Simulation summary

The 11 O atoms (those within 4 Å of the defect) at an O vacancy (charge +2; the missing O was bonded to 1 Ga and 3 Zn; nearest metals Zn at 2.2 Å, Zn at 2.3 Å, Zn at 2.3 Å, Ga at 2.7 Å and Zn at 3.2 Å) in amorphous oxide with a metal composition of In:Ga:Zn = 1:1:2 was studied in r²SCAN (remark: not checked against measurements; a learned potential made the glass; without the cell's charged background, about 0.2 eV higher per unit of positive charge), where its mean initial-state O 1s binding-energy shift (relative to the same atoms without the defect) equals 0.39 eV.

Within r²SCAN on HSE06 geometries, a lanthanum–zirconium defect pair (La_{Hf}–Zr_{Hf}) in baddeleyite-type hafnium dioxide (charge +2, spin 3/2, about C1 symmetry, nucleus: Hf with 7 O at 2.00 to 2.30 Å, 7.45 Å from the atom with the most spin) is found to have a net spin on the atom (in its Voronoi cell) of -0.012 electrons.

Within LAK on r²SCAN geometries, a Zn atom (bonded to 4 O at 1.95 to 1.99 Å) in amorphous InZnO_x (In/Zn = 1/5) (pristine structure from quench run 3) (remark: such values missed their lab check; a learned potential made the glass) is found to have a quadrupole coupling C_Q of ⁶⁷Zn of 19.7 MHz.

Within RPBE at r²SCAN's lattice, a boron–nitrogen defect pair (B_{Mg}–N_{O}) in rock-salt magnesia (charge 0, Cs symmetry, local vibrational mode: the 3rd highest of 4) (remark: its lab check passed, but had no case like this) is found to have a harmonic wavenumber of 802 cm-1.

Within r²SCAN+rVV10//rev-vdW-DF2, C2H5 on the COD-covered Ru(0001) surface (1.3 COD nm⁻²) (1.59 nm² cell, cod: 1,5-cyclooctadiene) (remark: the same calculation in rev-vdW-DF2 missed its lab check on clean surfaces; the clean surface's cell may differ in width) is found to have a change in adsorption energy from the clean surface (positive if weaker) of 0.23 eV.

Within r²SCAN on HSE06 geometries, a gallium–vacancy defect pair (Ga_{Al}–V_{O}) in theta-aluminium oxide (charge -1, spin 1/2, on the Al site with 4 O at a mean 1.77 Å and the O site with 3 Al at a mean 1.79 Å, about C1 symmetry, nucleus: Ga with 3 O at 1.91 to 1.99 Å and 1 Al at 2.42 Å, part of the defect, 3.11 Å from the atom with the most spin) (remark: the isotropic part lacks core polarization; in a test radical the isotropic part was over 25% off the all-electron value) is found to have an isotropic ⁶⁹Ga hyperfine coupling a of 1951 MHz and an axial ⁶⁹Ga hyperfine coupling b (A∥ = a + 2b) of 41.1 MHz.

the gas-phase abstraction Ru(acac)3 + CH3 → Ru(CH3C(O)CHC(CH2)O)(acac)2 + CH4 (acac: acetylacetonate) was studied in PW6B95-D3(BJ)//ωB97X-D3(BJ) (remark: the same calculation in ωB97M-V missed its lab check on transition metals' reaction enthalpies), where its reaction enthalpy at 298 K equals -60.1 kJ/mol.

The etch step (*Ge)2GeCl2 → the surface without it + GeCl2(g) (GeCl2 leaving; once the site has reacted with 1 HCl) on H-terminated Ge(100)-(2×1) (one H per dimer atom) (1.28 nm² supercell) was studied in r²SCAN+rVV10 (remark: the saddle may be that of another motion), where its Ge-Ge distance at the transition state (a bond that the reaction breaks, shorter of two) equals 3.39 Å and its Ge-Ge distance at the transition state (a bond that the reaction breaks, longer of two) equals 4.97 Å.

gaseous SiHBr2I (name: dibromoiodosilane) was studied in G0W0@ωB97X-D3(BJ)//ωB97X-D3(BJ), where its binding energy of occupied level 7 (counted from the highest, with levels of like energy grouped) equals 17.6 eV.

monolayer AgLaP2S6 in the CuInP2S6 structure (uniform polarization reversal at fixed lattice) was studied in HSE06 on r²SCAN+rVV10 geometries (remark: not checked against measurements; not at this method's own saddle), where its switching barrier equals 155.84 meV per 10-atom cell.

P42/nmc tetragonal HfO2 containing 12.5% cerium on the metal sites (film constrained in plane to the (001) net of the polar phase, biaxially strained by -2%, own lowest-energy orientation, alloy modeled by one Hf28Ce4O64 SQS) was studied in r²SCAN+rVV10 (remark: the tetragonal cell is distorted, and is tetragonal only on average), where its effective coordination number of Ce equals 7.4, its mean bond length of Ce equals 2.291 Å, its effective coordination number of Hf equals 6.4, its mean bond length of Hf equals 2.116 Å, its effective coordination number of O equals 3.3 and its mean bond length of O equals 2.136 Å.

the Au_5 cluster supported on bare rutile TiO2(110) (no reaction with the surface) was studied in PBEsol (remark: the same calculation in r2SCAN+rVV10 missed its lab check; depends on the slab's thickness), where its energy of the heaped or upright form less the flat-lying form equals 0.05 eV.